TaW5Mo intermetallic (Fmm2) / MN15-L / density of states within about 0.4 eV of the Fermi level: 0.431 states/eV per atom